First-principles data

With r2SCAN+rVV10, we obtain for a surface O atom (bonded to Hf, and to C of the adsorbate; accepting an H bond from O; level with the adsorbate-free surface's top heavy atom) beside reacted CH2 (turned into CH3 (with H from the slab, on O)) on monoclinic HfO<sub>2</sub>(-111) hydroxylated to 2.3 bridged and 2.3 terminal OH groups/nm² (θ = 0.76 nm⁻²) (remark: other products may be lower) a d(O–Hf) of 2.01 Å, a distance from surface O to the bonded C atom of the adsorbate of 1.41 Å and an accepted H-bond length (H···acceptor, O donor) of 1.78 Å.